Computed values

Ti3Cu3SiGe2 (P-62m); DFT-PBEsol; elastic tensor component C33: 240.1 GPa; elastic tensor component C44: 119.5 GPa; ν (Hill average): 0.252; isotropic aggregate VP: 6.396 km s⁻¹; polycrystalline transverse sound velocity: 3.683 km s⁻¹; Debye temperature from elastic constants: 507.2 K
SrLaIr (P3m1, #156); DFT-PBEsol; elastic tensor component C33: 29.07 GPa; elastic tensor component C44: 6.34 GPa; direction-averaged Drude plasma frequency: 2.332 eV; ab-plane unscreened plasma frequency: 2.342 eV; bulk resistivity × MFP, directional mean: 37.46 10⁻¹⁶ Ω m²; in-plane ρλ product: 38.07 10⁻¹⁶ Ω m²
SrAuSi (I-4m2, #119); DFT-PBEsol; elastic tensor component C33: 132.1 GPa; elastic tensor component C44: 27.06 GPa; direction-averaged Drude plasma frequency: 3.096 eV; ab-plane unscreened plasma frequency: 2.912 eV; intraband plasma energy for polarisation parallel to the c axis: 3.435 eV; bulk resistivity × MFP, directional mean: 22.53 10⁻¹⁶ Ω m²
Zr4GeC2S (P-6m2, #187); DFT-PBEsol; elastic tensor component C33: 296.9 GPa; elastic tensor component C44: 130.2 GPa; ν (Hill average): 0.233; isotropic aggregate VP: 6.860 km s⁻¹; polycrystalline transverse sound velocity: 4.049 km s⁻¹; Debye temperature from elastic constants: 534.5 K
TiTa2Si2C5 (P3m1); DFT-PBEsol; elastic tensor component C33: 386.6 GPa; elastic tensor component C44: 50.51 GPa; ν (Hill average): 0.319; isotropic aggregate VP: 6.678 km s⁻¹; polycrystalline transverse sound velocity: 3.445 km s⁻¹; Debye temperature from elastic constants: 498.5 K
SrRu2Si2 (I4/mmm, #139); DFT-HSE06; elastic tensor component C33: 74.43 GPa; elastic tensor component C44: 58.14 GPa; ν (Hill average): 0.151; isotropic aggregate VP: 5.236 km s⁻¹; polycrystalline transverse sound velocity: 3.357 km s⁻¹; Debye temperature from elastic constants: 416.8 K
Mo8Al3B (P422, #89); DFT-HSE06; elastic tensor component C33: 366.1 GPa; elastic tensor component C44: 129.8 GPa; ν (Hill average): 0.284; isotropic aggregate VP: 6.788 km s⁻¹; polycrystalline transverse sound velocity: 3.727 km s⁻¹; Debye temperature from elastic constants: 509.5 K
Na2CsNbO4 (I-42m, #121); GAM; elastic tensor component C33: 44.66 GPa; elastic tensor component C44: 16.96 GPa; ν (Hill average): 0.287; isotropic aggregate VP: 4.063 km s⁻¹; polycrystalline transverse sound velocity: 2.219 km s⁻¹; Debye temperature from elastic constants: 276.7 K
ordered AlAs0.5Sb0.5 (I-42d, #122); DFT (LDA); elastic tensor component C33: 98.32 GPa; elastic tensor component C44: 47.47 GPa; ν (Hill average): 0.260; theoretical Vickers hardness (Hv, empirical model): 5.581 GPa; isotropic aggregate VP: 5.249 km s⁻¹; polycrystalline transverse sound velocity: 2.991 km s⁻¹
AgLaF4 (P4/mmm, #123); DFT (LDA); elastic tensor component C33: 109.1 GPa; elastic tensor component C44: 15.04 GPa; ν (Hill average): 0.375; isotropic aggregate VP: 4.500 km s⁻¹; polycrystalline transverse sound velocity: 2.010 km s⁻¹; Debye temperature from elastic constants: 274.6 K
Cd2Zn4S5Se (R3m); DFT-PBEsol; elastic tensor component C33: 128.2 GPa; elastic tensor component C44: 21.62 GPa; ν (Hill average): 0.334; isotropic aggregate VP: 4.695 km s⁻¹; polycrystalline transverse sound velocity: 2.346 km s⁻¹; Debye temperature from elastic constants: 281.9 K
Ta3WMo2 (P4/mmm); DFT-PBEsol; elastic tensor component C33: 397.8 GPa; elastic tensor component C44: 67.53 GPa; ν (Hill average): 0.351; isotropic aggregate VP: 4.840 km s⁻¹; polycrystalline transverse sound velocity: 2.321 km s⁻¹; Debye temperature from elastic constants: 306.0 K
CdPtH6 (R-3, #148); DFT-PBEsol; elastic tensor component C33: 85.68 GPa; elastic tensor component C44: 10.62 GPa; ν (Hill average): 0.321; isotropic aggregate VP: 2.605 km s⁻¹; polycrystalline transverse sound velocity: 1.338 km s⁻¹; Debye temperature from elastic constants: 214.8 K
CGe3 (P-4m2, #115); DFT-PBEsol; elastic tensor component C33: 182.2 GPa; elastic tensor component C44: 83.20 GPa; ν (Hill average): 0.239; theoretical Vickers hardness (Hv, empirical model): 9.670 GPa; isotropic aggregate VP: 5.742 km s⁻¹; polycrystalline transverse sound velocity: 3.362 km s⁻¹
Ti5S4 (I4/m, #87); DFT-PBEsol; elastic tensor component C33: 206.5 GPa; elastic tensor component C44: 75.06 GPa; ν (Hill average): 0.276; isotropic aggregate VP: 6.468 km s⁻¹; polycrystalline transverse sound velocity: 3.598 km s⁻¹; Debye temperature from elastic constants: 474.5 K
Rh5Sn (R32, #155); DFT-PBEsol; elastic tensor component C33: 407.8 GPa; elastic tensor component C44: 57.32 GPa; direction-averaged Drude plasma frequency: 3.181 eV; ab-plane unscreened plasma frequency: 3.138 eV; intraband plasma energy for polarisation parallel to the c axis: 3.267 eV; bulk resistivity × MFP, directional mean: 11.12 10⁻¹⁶ Ω m²